Simulation summary

[PET-OMAD-S (machine-learned potential)] ordered HfSi0.5Ge0.5 [Amm2]: softest optical mode frequency at q = 0 (negative if unstable) = 95.11 cm^-1
[PET-OMAD-S (machine-learned potential)] ordered W0.5Mo0.5Pt [Pmm2]: softest optical mode frequency at q = 0 (negative if unstable) = 88.37 cm^-1
[PET-MAD-S 1.6 (machine-learned potential)] SnCaNaK [F-43m]: softest optical mode frequency at q = 0 (negative if unstable) = 100.3 cm^-1, direction-averaged lattice contribution to the thermal conductivity at 300 K = 1.205 W/(m K), orientation-averaged phonon thermal conductivity at 300 K for isotopically pure material = 1.211 W/(m K)
[r²SCAN] LaAlTe2 [Pm], -3.6% uniaxial strain along [001]: softest optical mode frequency at q = 0 (negative if unstable) = 76.31 cm^-1
[r²SCAN] Pb3CdSe4 [C2/m], -1.5% biaxial strain in the (010) plane: softest optical mode frequency at q = 0 (negative if unstable) = 45.23 cm^-1
[GFN1-xTB (tight binding)] 4H-Ge, uniaxial strain ε = -0.8% along [11-20]: softest optical mode frequency at q = 0 (negative if unstable) = 41.16 cm^-1
[MACE-MPA-0 (machine-learned potential)] InZn2Nb3 [P4/mmm], fixed Hf3Zn2In cell: softest optical mode frequency at q = 0 (negative if unstable) = 73.01 cm^-1
[GGA-PBEsol] AlCo2Si [Fm-3m], under biaxial strain of +1.6% in the (110) plane: softest optical mode frequency at q = 0 (negative if unstable) = 217.6 cm^-1
[PET-OMAD-S (machine-learned potential)] ordered Mg0.5Hg0.5S0.25Se0.25Te0.5 [Cmm2], fixed Cd2Hg2SSeTe2 cell: softest optical mode frequency at q = 0 (negative if unstable) = 18.50 cm^-1
[GGA-PBEsol] InRhHf4 [P4/mmm], under biaxial strain of -1.2% in the (001) plane: softest optical mode frequency at q = 0 (negative if unstable) = 57.10 cm^-1
[PET-MAD-S 1.6 (machine-learned potential)] AlB4N4P [R3m]: softest optical mode frequency at q = 0 (negative if unstable) = 161.7 cm^-1
[GGA-PBEsol] ordered YTiGe0.5Si0.5 [P4mm]: softest optical mode frequency at q = 0 (negative if unstable) = 119.5 cm^-1, 300 K lattice-scattering resistivity in the basal plane = 53.23 micro-ohm cm, ρc (phonon-limited, 300 K) = 133.1 micro-ohm cm, dimensionless electron–phonon coupling λel-ph = 0.360, electron MFP at 300 K = 3.160 nm
[GGA-PBEsol] HfCuSn [P-6m2]: softest optical mode frequency at q = 0 (negative if unstable) = 75.56 cm^-1
[PET-MAD-S 1.6 (machine-learned potential)] Zr2MoAu [P4/mmm]: softest optical mode frequency at q = 0 (negative if unstable) = 93.71 cm^-1
[PET-MAD-S 1.6 (machine-learned potential)] Ca3In2Ge [Cmmm]: softest optical mode frequency at q = 0 (negative if unstable) = 51.84 cm^-1
[HSEsol] C38-type AlMnGe, pressurized to 20 GPa: softest optical mode frequency at q = 0 (negative if unstable) = 136.4 cm^-1
[HSE06] LiHS [Ama2], fixed LiHSe cell: softest optical mode frequency at q = 0 (negative if unstable) = 119.5 cm^-1
[rVV10] bismuthinite (Bi2S3) [Pnma], -0.75% biaxial strain in the (100) plane: softest optical mode frequency at q = 0 (negative if unstable) = 17.55 cm^-1
[HSE06] Sc2MgC [R-3m], fixed MgSc2O cell: softest optical mode frequency at q = 0 (negative if unstable) = 120.6 cm^-1
[r²SCAN+D3(BJ)] Li2NaBrI2 [I4/mmm]: softest optical mode frequency at q = 0 (negative if unstable) = 50.12 cm^-1, mean electronic dielectric constant ε∞ = 3.473, n∞ (orientational average) = 1.863, Δn (ne − no) = -0.019
[HISS] Fe2LiIO6 [R3]: softest optical mode frequency at q = 0 (negative if unstable) = 18.11 cm^-1
[GGA-PBEsol] GaZn2AuY [I-4m2]: softest optical mode frequency at q = 0 (negative if unstable) = 57.42 cm^-1
[MACE-MPA-0 (machine-learned potential)] Ga2Ag3Ca [Cmmm], under biaxial strain of -2% in the (001) plane: softest optical mode frequency at q = 0 (negative if unstable) = 22.45 cm^-1
[LDA] AlZn3 [I4/mmm]: softest optical mode frequency at q = 0 (negative if unstable) = 113.4 cm^-1
[MACE-MPA-0 (machine-learned potential)] ZnPb5MgTe7 [R3m], fixed MgCd5ZnTe7 cell: softest optical mode frequency at q = 0 (negative if unstable) = -32.03 cm^-1
[r²SCAN] MgLi2SnTe4 [I-4], at 2 GPa: softest optical mode frequency at q = 0 (negative if unstable) = 39.90 cm^-1
[HSE06] InSc2Te [R3m]: softest optical mode frequency at q = 0 (negative if unstable) = 75.82 cm^-1
[rVV10] MoOBr2I2 [C2/m]: softest optical mode frequency at q = 0 (negative if unstable) = -57.12 cm^-1
[GFN1-xTB (tight binding)] cubic TiS2 [Fd-3m]: softest optical mode frequency at q = 0 (negative if unstable) = 23.27 cm^-1
[r²SCAN] ordered HgS0.25Te0.75 [Pmm2]: softest optical mode frequency at q = 0 (negative if unstable) = 12.82 cm^-1
[GGA-PBEsol] GaTa6Si [Pm-3]: softest optical mode frequency at q = 0 (negative if unstable) = -39.31 cm^-1
[PET-OMAD-S (machine-learned potential)] ZnCdMgTe3 [R3m]: softest optical mode frequency at q = 0 (negative if unstable) = 29.19 cm^-1, direction-averaged lattice contribution to the thermal conductivity at 300 K = 4.589 W/(m K), phonon thermal conductivity κph in the plane normal to c at 300 K = 4.995 W/(m K), κL,c(300 K) = 3.779 W/(m K), orientation-averaged phonon thermal conductivity at 300 K for isotopically pure material = 4.688 W/(m K)